{"compound": "Al5PtPd2", "space_group": "I4/mmm, tetragonal", "system": "lattice parameters set to Al5PtNi2 values", "method": "PET-OMat-S (machine-learned potential)", "bulk modulus [GPa]": 218}
{"compound": "ZnAg", "space_group": "Fd-3m", "method": "DFT (r2SCAN)", "density [g/cm³]": 9.126, "mean distance to the nearest neighbour [Å]": 2.814, "lattice constant a [Å]": 7.960, "mean distance from the Zn site to its 12 nearest neighbours [Å]": 2.814}
{"compound": "cesium hexachlorotantalate", "space_group": "C2/m, monoclinic", "method": "DD-RSH-CAM", "calculated band gap [eV]": 6.03}
{"compound": "PdAl2F8", "space_group": "C2/m, monoclinic", "method": "r2SCAN+rVV10", "volume [Å³/atom]": 12.7}